Simulation summary

CdPb3Te4 in C2/m was studied in GFN1-xTB (tight binding), where its shear modulus (Hill average) equals 27.99 GPa, its Young's modulus (Hill average) equals 74.46 GPa, its Poisson's ratio (Hill average) equals 0.330, its longitudinal speed of sound in a polycrystal equals 3.570 km/s, its transverse speed of sound in a polycrystal equals 1.799 km/s and its elastic Debye temperature equals 193.6 K.
Cu2Au2Ag in C2/m was studied in PET-OMAD-S (machine-learned potential), where its shear modulus (Hill average) equals 31.33 GPa, its Young's modulus (Hill average) equals 87.75 GPa, its highest zone-centre vibration of the computed cell equals 181.7 cm⁻¹, its energy of mixing from Au3Cu2 and Ag3Cu2 in the C2/m structure equals -21.48 meV/atom, its Poisson's ratio (Hill average) equals 0.401 and its longitudinal speed of sound in a polycrystal equals 3.653 km/s.
Hg4Cd2Te3SSe2 in P1 was studied in PET-OMAD-S (machine-learned potential), where its shear modulus (Hill average) equals 12.99 GPa, its Young's modulus (Hill average) equals 35.58 GPa, its highest zone-centre vibration of the computed cell equals 248.5 cm⁻¹, its energy of mixing from CdHg2S2Se and CdHg2Te2Se in the Cmc21 structure equals 7.165 meV/atom, its Poisson's ratio (Hill average) equals 0.370 and its longitudinal speed of sound in a polycrystal equals 2.954 km/s.
Within PET-OMat-S (machine-learned potential), Na2AgTlCl6 in R3 is found to have a shear modulus (Hill average) of 7.36 GPa, a Young's modulus (Hill average) of 20.17 GPa, an elastic constant C11 of 36.81 GPa, an elastic constant C12 of 21.89 GPa, an elastic constant C13 of 20.14 GPa and an elastic constant C33 of 36.24 GPa.
Within Stillinger-Weber (force field), Hg2Cd4S3Te2Se in Cm is found to have a shear modulus (Hill average) of 25.34 GPa, a Young's modulus (Hill average) of 65.67 GPa, a highest zone-centre vibration of the computed cell of 349.0 cm⁻¹, an energy of mixing from Cd4Hg2S3Te3 and Cd4Hg2S3Se3 in the Cm structure of 9.351 meV/atom, a Poisson's ratio (Hill average) of 0.296 and a longitudinal speed of sound in a polycrystal of 3.727 km/s.
CoPdNi2 in P4/mmm was studied in PET-OMat-S (machine-learned potential), where its shear modulus (Hill average) equals 84.52 GPa, its Young's modulus (Hill average) equals 217.5 GPa, its elastic constant C11 equals 243.4 GPa, its elastic constant C12 equals 130.6 GPa, its elastic constant C13 equals 135.9 GPa and its elastic constant C33 equals 239.6 GPa.
Within MACE-MPA-0 (machine-learned potential), AuAgSr2AsPO8 in Amm2 is found to have a shear modulus (Hill average) of 28.44 GPa, a Young's modulus (Hill average) of 76.42 GPa, a highest zone-centre vibration of the computed cell of 907.9 cm⁻¹, an energy of mixing from Sr2Ag2AsPO8 and Sr2Au2AsPO8 in the Amm2 structure of 5.5 meV/atom, a Poisson's ratio (Hill average) of 0.344 and a longitudinal speed of sound in a polycrystal of 4.644 km/s.
NiGe2 in Pnnm was studied in SevenNet-0 (machine-learned potential), where its shear modulus (Hill average) equals 22.08 GPa, its Young's modulus (Hill average) equals 62.21 GPa, its highest zone-centre vibration of the computed cell equals 260.5 cm⁻¹, its Poisson's ratio (Hill average) equals 0.409, its longitudinal speed of sound in a polycrystal equals 4.508 km/s and its transverse speed of sound in a polycrystal equals 1.770 km/s.